diamond cubic Si [Fd-3m], Au on Si's site next to interstitial Na, charge -2, atom: Au with 4 Si at 2.31 to 2.44 Å and 1 Na at 2.55 Å, part of the defect
functional: r²SCAN ΔSCF
remark: such values missed their lab check, which had only other elements; the reference defect: the ground state's spin is unsure; one k-point can split like atoms by about 0.3 eV; the frozen core may make Au's shifts too large
initial-state part of the Au 4f shift (relative to Au on Si's site at charge -1): -1.11 eV